Computed values

With PBEsol, we obtain for Ag-site Mg in Pt3Ag (I4/mmm) (1/8 substitution) a substitutional energy of -2.28 eV.
Calculations on O-site F (site 3 of 7) in ordered Ge0.2Si0.8O2 (Cm) (1/20 substitution) with r2SCAN+D3(BJ) yield a substitutional energy of 3.15 eV.
With LDA, we obtain for Au-site Li in blue gold (AuIn2) (1/8 substitution) a substitutional energy of 0.57 eV.
With r2SCAN+D3(BJ)+SOC, we obtain for Hf-site Nb in HfRhCuZn (F-43m) (1/8 substitution) (remark: doubtful: it includes the strain energy of another functional's geometry) a substitutional energy of 0.94 eV.
With OFR2, we obtain for Al-site Ga in ZrRhAl2 (P4/mmm) (1/16 substitution) (remark: doubtful: it includes the strain energy of another functional's geometry) a substitutional energy of 0.32 eV.
Calculations on Hf substituting for Sc (next to 4 Cu, 7 Ga and 4 Sc) in Sc3Cu2Ga3 (Cmcm) (1 in 18) with PET-OMat-S (machine-learned potential) yield a substitutional energy of 0.32 eV.
With PET-OMat-S (machine-learned potential), we obtain for Se-site Sb (site 2 of 5) in ordered NbMoS1.5Se2.5 (P3m1) (1/15 substitution) (remark: doubtful: it includes the strain energy of another functional's geometry) a substitutional energy of 1.41 eV.
Calculations on Sn substituting for Nb in TiNb2Mo (Fm-3m) (1 in 32) with PET-OMat-S (machine-learned potential) yield a substitutional energy of -0.68 eV.
With PET-OMAD-S (machine-learned potential), we obtain for Se substituting for S (3-fold site) in Mo6TlS8 (R-3) (1 in 16) a substitutional energy of 0.56 eV.
With SevenNet-0 (machine-learned potential), we obtain for Zn substituting for Al (site 2 of 3) in In5Al3As8 (Cm) (1 in 6) a substitutional energy of 0.42 eV.
Calculations on Ni substituting for Hg in cinnabar-type HgSe (P3221) (1 in 12) with r2SCAN (remark: doubtful: it includes the strain energy of another functional's geometry) yield a substitutional energy of 1.06 eV.
Calculations on C-site B (next to 3 Ni and 6 Ti) in TiNiC (P-62m) (1/9 substitution) with r2SCAN yield a substitutional energy of -0.30 eV.
With MACE-MPA-0+D3(BJ) (machine-learned potential), we obtain for Si substituting for Ge in GeS2 (P42/nmc) (1 in 8) a substitutional energy of -0.98 eV.
Calculations on Pt-site Fe (next to 5 Se and 1 Te) in ordered TiPtSe3.5Te0.5 (Pm) (1/4 substitution) with rVV10 yield a substitutional energy of 0.53 eV.
With r2SCAN+SOC, we obtain for Al substituting for Ge in Sc2GeTe4 (C2/m) (1 in 5) (remark: doubtful: it includes the strain energy of another functional's geometry) a substitutional energy of -0.29 eV.
With MACE-MPA-0 (machine-learned potential), we obtain for Cr-site Mn in Zr2Cr3Si (P63/mmc) (1/18 substitution) a substitutional energy of -0.47 eV.